Computed values

## Cu₉Ga₂Al [P4/mmm]
r²SCAN results
bulk modulus B: 150 GPa

## Mn2TiTe6 [C2/m]
r2SCAN+rVV10 results
bulk modulus B: 29 GPa